Calculated properties

Compound	Case	Functional	Remark	Result
amorphous Ga-Zn oxide (Ga:Zn = 1:5)	O atom (bonded to 1 Ga and 2 Zn; 2.93 Å from the defect) at an O vacancy (charge +2; the missing O was bonded to 1 Ga and 3 Zn; nearest metals Zn at 2.1 Å, Zn at 2.2 Å, Zn at 2.3 Å, Ga at 2.4 Å and Zn at 3.5 Å)	r²SCAN	not checked against measurements; a learned potential made the glass; includes a lasting rearrangement of the glass; without the cell's charged background, about 0.2 eV higher per unit of positive charge; with the core hole its sign may differ	O 1s BE shift (initial state only) vs. mean O BE of the defect-free film -0.21 eV; O 1s BE shift (initial state only, same atom, defective minus pristine) 0.65 eV
amorphous InGaZnO4 (cooled at 270 K/ps)	O atom (bonded to 1 In, 1 Ga and 2 Zn; 2.62 Å from the defect) at interstitial H (charge -1; as H on metal; nearest metals Zn at 1.7 Å, Zn at 1.7 Å, Zn at 2.4 Å, Zn at 2.5 Å and Zn at 3.0 Å)	r²SCAN	not checked against measurements; a learned potential made the glass; usually not the lowest form at this charge; without the cell's charged background, about 0.2 eV higher per unit of positive charge; with the core hole its sign may differ	O 1s BE shift (initial state only) vs. mean O BE of the defect-free film 0.02 eV; O 1s BE shift (initial state only, same atom, defective minus pristine) -0.55 eV
indium zinc oxide (amorphous, 1 In per 5 Zn)	O atom (bonded to 4 Zn; 2.98 Å from the defect) at an O vacancy (charge 0; the missing O was bonded to 4 Zn; nearest metals Zn at 1.4 Å, Zn at 1.7 Å, Zn at 2.1 Å, Zn at 2.5 Å and Zn at 3.6 Å)	r²SCAN	not checked against measurements; a learned potential made the glass; with the core hole its sign may differ	O 1s BE shift (initial state only) vs. mean O BE of the defect-free film 0.52 eV; O 1s BE shift (initial state only, same atom, defective minus pristine) 0.40 eV
amorphous In-Ga-Zn-O (In:Ga:Zn = 1:3:6)	O atom (bonded to 1 In, 1 Ga and 2 Zn; 3.00 Å from the defect) at an O vacancy (charge 0; the missing O was bonded to 1 Ga and 2 Zn; nearest metals Ga at 1.5 Å, Zn at 1.6 Å, Zn at 2.6 Å, Ga at 2.9 Å and Zn at 3.7 Å)	r²SCAN	not checked against measurements; a learned potential made the glass; includes a lasting rearrangement of the glass; with the core hole its sign may differ	O 1s BE shift (initial state only) vs. mean O BE of the defect-free film 0.60 eV; O 1s BE shift (initial state only, same atom, defective minus pristine) 0.14 eV
amorphous In-Ga-Zn-O (In:Ga:Zn = 5:1:3)	O atom (bonded to 4 In; 3.21 Å from the defect) at an O vacancy (charge +2; the missing O was bonded to 2 In and 1 Zn; nearest metals Zn at 2.0 Å, In at 2.4 Å, In at 2.5 Å, In at 3.4 Å and In at 3.5 Å)	r²SCAN	not checked against measurements; a learned potential made the glass; without the cell's charged background, about 0.2 eV higher per unit of positive charge; with the core hole its sign may differ	O 1s BE shift (initial state only) vs. mean O BE of the defect-free film -0.17 eV; O 1s BE shift (initial state only, same atom, defective minus pristine) 0.02 eV
amorphous In-Zn oxide (In:Zn = 5:1)	O atom (bonded to 3 In; 3.21 Å from the defect) at an O vacancy (charge 0; the missing O was bonded to 3 In; nearest metals In at 1.9 Å, In at 2.5 Å, In at 2.5 Å, In at 3.1 Å and In at 3.3 Å)	r²SCAN	not checked against measurements; a learned potential made the glass; it may ionize in a larger cell; with the core hole its sign may differ	O 1s BE shift (initial state only) vs. mean O BE of the defect-free film -0.32 eV; O 1s BE shift (initial state only, same atom, defective minus pristine) 0.00 eV
amorphous In-Ga-Zn oxide (In:Ga:Zn = 4:1:1)	O atom (bonded to 3 In and 1 Zn; 2.53 Å from the defect) at an O vacancy (charge +2; the missing O was bonded to 3 In and 1 Zn; nearest metals Zn at 2.1 Å, In at 2.4 Å, In at 2.7 Å, In at 2.8 Å and Ga at 3.2 Å)	r²SCAN	not checked against measurements; a learned potential made the glass; includes a lasting rearrangement of the glass; without the cell's charged background, about 0.2 eV higher per unit of positive charge; with the core hole its sign may differ	O 1s BE shift (initial state only) vs. mean O BE of the defect-free film 0.35 eV; O 1s BE shift (initial state only, same atom, defective minus pristine) 0.47 eV
gallium zinc oxide (amorphous, 2 Ga per 1 Zn)	O atom (neighbours Ga at 1.80 Å (which has 4 O), Zn at 1.90 Å (3 O), Zn at 1.93 Å (4 O); 2.47 Å from the defect) at interstitial H (charge -1; as H on metal; nearest metals Zn at 1.6 Å, Zn at 1.7 Å, Zn at 2.4 Å, Zn at 2.8 Å and Ga at 3.5 Å)	r²SCAN	not checked against measurements; a learned potential made the glass; usually not the lowest form at this charge; includes a lasting rearrangement of the glass; without the cell's charged background, about 0.2 eV higher per unit of positive charge; with the core hole its sign may differ	O 1s BE shift (initial state only) vs. mean O BE of the defect-free film -0.38 eV; O 1s BE shift (initial state only, same atom, defective minus pristine) -0.46 eV
glassy In<sub>2</sub>O<sub>3</sub>	O atom (bonded to 3 In; 3.21 Å from the defect) at interstitial H (charge -1; as a hydroxyl; nearest metals In at 2.6 Å, In at 2.7 Å, In at 3.0 Å, In at 3.2 Å and In at 3.2 Å)	r²SCAN	not checked against measurements; a learned potential made the glass; it may ionize in a larger cell; metals trap two of the electrons, and in HSE06 such forms are almost never as stable as charge +1; includes a lasting rearrangement of the glass; without the cell's charged background, about 0.2 eV higher per unit of positive charge; with the core hole its sign may differ	O 1s BE shift (initial state only) vs. mean O BE of the defect-free film -0.22 eV; O 1s BE shift (initial state only, same atom, defective minus pristine) 0.10 eV
amorphous In-Ga-Zn-O (In:Ga:Zn = 2:1:3)	O atom (neighbours Zn at 1.94 Å (which has 4 O), Zn at 1.99 Å (4 O), In at 2.10 Å (6 O), In at 2.25 Å (5 O); 2.75 Å from the defect) at an O vacancy holding one H (charge -1; as H on metal; the missing O was bonded to 2 In and 1 Zn; nearest metals Zn at 1.8 Å, In at 2.1 Å, In at 2.3 Å, In at 3.3 Å and In at 3.4 Å)	r²SCAN	not checked against measurements; a learned potential made the glass; metals trap two of the electrons, and in HSE06 such forms are almost never as stable as charge +1; includes a lasting rearrangement of the glass; without the cell's charged background, about 0.2 eV higher per unit of positive charge; with the core hole its sign may differ	O 1s BE shift (initial state only) vs. mean O BE of the defect-free film 0.12 eV; O 1s BE shift (initial state only, same atom, defective minus pristine) 0.27 eV
amorphous In-Ga-Zn-O (In:Ga:Zn = 1:3:2)	O atom (bonded to 2 Ga and 1 Zn; 3.09 Å from the defect) at an O vacancy holding one H (charge -1; as H on metal; the missing O was bonded to 1 Ga and 3 Zn; nearest metals Ga at 1.6 Å, Zn at 1.6 Å, Ga at 2.0 Å, Ga at 3.2 Å and Ga at 3.3 Å)	r²SCAN	not checked against measurements; a learned potential made the glass; it may ionize in a larger cell; metals trap two of the electrons, and in HSE06 such forms are almost never as stable as charge +1; without the cell's charged background, about 0.2 eV higher per unit of positive charge; with the core hole its sign may differ	O 1s BE shift (initial state only) vs. mean O BE of the defect-free film -0.39 eV; O 1s BE shift (initial state only, same atom, defective minus pristine) -0.27 eV
amorphous In-Zn oxide (In:Zn = 1:3)	O atom (neighbours Zn at 1.91 Å (which has 4 O), Zn at 1.93 Å (4 O), Zn at 2.00 Å (4 O), In at 2.11 Å (6 O)), defect-free, quenched sample 3	r²SCAN	not checked against measurements; a learned potential made the glass	O 1s BE shift (initial state only) vs. mean O BE of the defect-free film -0.08 eV
indium gallium oxide (amorphous, 3 In per 1 Ga)	O atom (bonded to 3 In and 1 Ga; 3.08 Å from the defect) at an O vacancy (charge 0; the missing O was bonded to 1 In and 2 Ga; nearest metals Ga at 1.5 Å, In at 1.9 Å, Ga at 2.4 Å, Ga at 2.7 Å and Ga at 3.5 Å)	r²SCAN	not checked against measurements; a learned potential made the glass; with the core hole its sign may differ	O 1s BE shift (initial state only) vs. mean O BE of the defect-free film 0.14 eV; O 1s BE shift (initial state only, same atom, defective minus pristine) -0.09 eV
indium zinc oxide (amorphous, 1 In per 1 Zn)	O atom (bonded to 4 Zn; 3.79 Å from the defect) at interstitial H (charge -1; as a hydroxyl; nearest metals In at 2.3 Å, In at 2.7 Å, Zn at 2.8 Å, In at 2.8 Å and Zn at 3.0 Å)	r²SCAN	not checked against measurements; a learned potential made the glass; it may ionize in a larger cell; metals trap two of the electrons, and in HSE06 such forms are almost never as stable as charge +1; includes a lasting rearrangement of the glass; without the cell's charged background, about 0.2 eV higher per unit of positive charge; with the core hole its sign may differ	O 1s BE shift (initial state only) vs. mean O BE of the defect-free film -0.24 eV; O 1s BE shift (initial state only, same atom, defective minus pristine) 0.04 eV
amorphous Ga-Zn oxide (Ga:Zn = 1:2)	O atom (bonded to 1 Ga and 2 Zn; 3.27 Å from the defect) at an O vacancy holding one H (charge +1; as H on metal; the missing O was bonded to 2 Ga and 2 Zn; nearest metals Ga at 1.7 Å, Zn at 2.5 Å, Zn at 2.7 Å, Zn at 3.4 Å and Ga at 3.6 Å)	r²SCAN	not checked against measurements; a learned potential made the glass; includes a lasting rearrangement of the glass; without the cell's charged background, about 0.2 eV higher per unit of positive charge; with the core hole its sign may differ	O 1s BE shift (initial state only) vs. mean O BE of the defect-free film -0.44 eV; O 1s BE shift (initial state only, same atom, defective minus pristine) 0.05 eV
indium zinc oxide (amorphous, 2 In per 1 Zn)	O atom (bonded to 2 In and 2 Zn; 2.77 Å from the defect) at interstitial H (charge -1; as H on metal; nearest metals Zn at 1.6 Å, In at 2.1 Å, In at 3.1 Å, In at 3.6 Å and Zn at 3.6 Å)	r²SCAN	not checked against measurements; a learned potential made the glass; usually not the lowest form at this charge; without the cell's charged background, about 0.2 eV higher per unit of positive charge; with the core hole its sign may differ	O 1s BE shift (initial state only) vs. mean O BE of the defect-free film -0.17 eV; O 1s BE shift (initial state only, same atom, defective minus pristine) -0.01 eV
amorphous In-Ga-Zn-O (In:Ga:Zn = 2:1:1)	O atom (bonded to 1 Ga and 2 Zn; to 1 Ga and 3 Zn without the defect; 3.32 Å from the defect) at an O vacancy (charge +2; the missing O was bonded to 1 In, 2 Ga and 1 Zn; nearest metals Ga at 2.1 Å, Ga at 2.2 Å, In at 2.7 Å, Ga at 3.0 Å and Zn at 3.1 Å)	r²SCAN	not checked against measurements; a learned potential made the glass; includes a lasting rearrangement of the glass; without the cell's charged background, about 0.2 eV higher per unit of positive charge; with the core hole its sign may differ	O 1s BE shift (initial state only) vs. mean O BE of the defect-free film -0.20 eV; O 1s BE shift (initial state only, same atom, defective minus pristine) -0.08 eV
amorphous In-Ga-Zn-O (In:Ga:Zn = 2:3:1)	O atom (bonded to 1 In and 2 Ga; 2.40 Å from the defect) at an O vacancy (charge 0; the missing O was bonded to 1 In and 2 Ga; nearest metals Ga at 1.5 Å, Ga at 1.5 Å, In at 2.3 Å, Ga at 2.7 Å and Ga at 3.5 Å)	r²SCAN	not checked against measurements; a learned potential made the glass; with the core hole its sign may differ	O 1s BE shift (initial state only) vs. mean O BE of the defect-free film 0.15 eV; O 1s BE shift (initial state only, same atom, defective minus pristine) 0.09 eV
amorphous In-Ga-Zn-O (In:Ga:Zn = 3:1:2)	O atom (bonded to 2 In and 1 Ga; 3.25 Å from the defect) at interstitial H (charge +1; as a hydroxyl; nearest metals Zn at 2.4 Å, In at 2.5 Å, Ga at 2.6 Å, Ga at 2.9 Å and In at 2.9 Å)	r²SCAN	not checked against measurements; a learned potential made the glass; includes a lasting rearrangement of the glass; without the cell's charged background, about 0.2 eV higher per unit of positive charge; with the core hole its sign may differ	O 1s BE shift (initial state only) vs. mean O BE of the defect-free film -0.61 eV; O 1s BE shift (initial state only, same atom, defective minus pristine) -0.59 eV
amorphous In-Ga-Zn-O (In:Ga:Zn = 5:1:6)	O atom (of a hydroxyl; neighbours Zn at 2.08 Å (which has 4 O), Zn at 2.13 Å (5 O), Zn at 2.16 Å (5 O); H at 0.978 Å; 0.98 Å from the defect) at interstitial H (charge -1; as a hydroxyl; nearest metals Zn at 2.3 Å, Zn at 2.4 Å, Zn at 2.8 Å, Zn at 2.8 Å and In at 2.8 Å)	r²SCAN	not checked against measurements; a learned potential made the glass; it may ionize in a larger cell; metals trap two of the electrons, and in HSE06 such forms are almost never as stable as charge +1; includes a lasting rearrangement of the glass; without the cell's charged background, about 0.2 eV higher per unit of positive charge; with the core hole its sign may differ	O 1s BE shift (initial state only) vs. mean O BE of the defect-free film 0.16 eV; O 1s BE shift (initial state only, same atom, defective minus pristine) -0.15 eV
glassy Ga<sub>2</sub>O<sub>3</sub>	O atom (neighbours Ga at 1.82 Å (which has 4 O), Ga at 1.92 Å (5 O), Ga at 1.98 Å (4 O); 2.71 Å from the defect) at an O vacancy holding one H (charge +1; as H on metal; the missing O was bonded to 3 Ga; nearest metals Ga at 1.8 Å, Ga at 2.0 Å, Ga at 2.9 Å, Ga at 3.0 Å and Ga at 3.4 Å)	r²SCAN	not checked against measurements; a learned potential made the glass; without the cell's charged background, about 0.2 eV higher per unit of positive charge; with the core hole its sign may differ	O 1s BE shift (initial state only) vs. mean O BE of the defect-free film 0.17 eV; O 1s BE shift (initial state only, same atom, defective minus pristine) 0.32 eV
amorphous In-Ga-Zn-O (In:Ga:Zn = 1:2:1)	O atom (bonded to 2 In and 1 Zn; 3.51 Å from the defect) at interstitial H (charge +1; as a hydroxyl; nearest metals Ga at 2.3 Å, Zn at 2.4 Å, Ga at 2.5 Å, Zn at 2.7 Å and Ga at 2.9 Å)	r²SCAN	not checked against measurements; a learned potential made the glass; without the cell's charged background, about 0.2 eV higher per unit of positive charge; with the core hole its sign may differ	O 1s BE shift (initial state only) vs. mean O BE of the defect-free film -0.23 eV; O 1s BE shift (initial state only, same atom, defective minus pristine) 0.04 eV
gallium zinc oxide (amorphous, 1 Ga per 1 Zn)	O atom (bonded to 2 Ga and 1 Zn; 2.69 Å from the defect) at an O vacancy holding one H (charge -1; as H on metal; the missing O was bonded to 2 Ga and 2 Zn; nearest metals Ga at 1.5 Å, Ga at 1.6 Å, Zn at 1.9 Å, Zn at 2.4 Å and Zn at 2.9 Å)	r²SCAN	not checked against measurements; a learned potential made the glass; metals trap two of the electrons, and in HSE06 such forms are almost never as stable as charge +1; without the cell's charged background, about 0.2 eV higher per unit of positive charge; with the core hole its sign may differ	O 1s BE shift (initial state only) vs. mean O BE of the defect-free film -0.70 eV; O 1s BE shift (initial state only, same atom, defective minus pristine) -0.30 eV
amorphous In-Ga-Zn oxide (In:Ga:Zn = 4:2:3)	O atom (bonded to 2 In and 1 Ga; 3.45 Å from the defect) at interstitial H (charge -1; as a hydroxyl; nearest metals Zn at 2.5 Å, In at 2.7 Å, In at 2.7 Å, In at 2.9 Å and Ga at 3.1 Å)	r²SCAN	not checked against measurements; a learned potential made the glass; it may ionize in a larger cell; metals trap two of the electrons, and in HSE06 such forms are almost never as stable as charge +1; without the cell's charged background, about 0.2 eV higher per unit of positive charge; with the core hole its sign may differ	O 1s BE shift (initial state only) vs. mean O BE of the defect-free film -0.30 eV; O 1s BE shift (initial state only, same atom, defective minus pristine) -0.01 eV
indium gallium oxide (amorphous, 1 In per 5 Ga)	O atom (bonded to 3 Ga; 2.45 Å from the defect) at an O vacancy (charge 0; the missing O was bonded to 2 In and 2 Ga; nearest metals In at 2.0 Å, In at 2.0 Å, Ga at 2.1 Å, Ga at 2.5 Å and Ga at 3.1 Å)	r²SCAN	not checked against measurements; a learned potential made the glass; with the core hole its sign may differ	O 1s BE shift (initial state only) vs. mean O BE of the defect-free film 0.50 eV; O 1s BE shift (initial state only, same atom, defective minus pristine) 0.45 eV
amorphous In-Ga-Zn-O (In:Ga:Zn = 1:1:4)	O atom (bonded to 1 In, 1 Ga and 1 Zn; 3.20 Å from the defect) at an O vacancy (charge 0; the missing O was bonded to 1 In, 1 Ga and 1 Zn; nearest metals In at 1.9 Å, Zn at 2.0 Å, Ga at 2.0 Å, Zn at 3.2 Å and Zn at 3.3 Å)	r²SCAN	not checked against measurements; a learned potential made the glass; it may ionize in a larger cell; with the core hole its sign may differ	O 1s BE shift (initial state only) vs. mean O BE of the defect-free film 0.11 eV; O 1s BE shift (initial state only, same atom, defective minus pristine) 0.06 eV